Formula  Symmetry  System  Functional  Result  lab value
tetragonal Tc₅Hf₆Mg₂Na₂  I4/mmm, No. 139  (001) facet  r2SCAN+rVV10  work function Φ 2.92 eV  -
tetragonal CdSrGeS₄  I4̄, No. 82  (100) facet  r2SCAN  semilocal IP 6.37 eV; electron affinity (semilocal DFT) 4.14 eV  -
tetragonal Cu₂LaSi₂  I4/mmm, No. 139  -  r2SCAN  enthalpy of formation -0.61 eV atom⁻¹  -
GaAs grown in a hydrogen ambient (10^−1 bar, 1000 °C, anion share 0.57) with Be at a doping level of 10^19.3 cm⁻³ and given a post-growth anneal at 550 °C  -  -  VASP (PBEsol with hybrid band edges)  decimal logarithm of the hole number density per cubic centimetre 19.30; log₁₀(compensating charge density/cm⁻³) 16.67; μ − μ_sat -0.563 eV  -
hexagonal NiFeTh₂I  P6̄m2, No. 187  -  r2SCAN  enthalpy of formation -0.47 eV atom⁻¹  -
trigonal AlLiK₂Cl₆  P3̄m1, No. 164  -  r2SCAN+rVV10  self-trapped hole level depth 2.65 eV; E_ST(h⁺) 0.85 eV  -
Nb3Sb  Pm-3n  -  r2SCAN  enthalpy of formation -0.36 eV atom⁻¹  -
NaCl-type cerium monoarsenide  -  -  PBE  calculated density 6.65 g/cm³; formation energy with respect to competing phases -199 meV per atom; cohesion energy 5.10 eV atom⁻¹; total DOS at the Fermi energy 1.98 per eV per atom  cohesive energy = 5.36 eV per atom (six-coordinate structure)
tetragonal Ga₅CuTi₂  P4/mmm, No. 123  (112) facet  RPBE  DFT (RPBE) adsorption energy for H* -0.25 eV  -
orthorhombic ordered Ga₀.₈Al₀.₂As  Cmc2₁, No. 36  -  r2SCAN+rVV10  calculated density 5.01 g/cm³; formation energy with respect to competing phases 13 meV per atom; cohesion energy 3.58 eV atom⁻¹  -
LaTiSbO6  P312  temperature: 300, carriers: electrons, doping: 19  r2SCAN  ε_inf specified in the AMSET settings 4.2  -
orthorhombic IrScAs  Pnma, No. 62  -  PBE  computed E_g 0.00 eV  -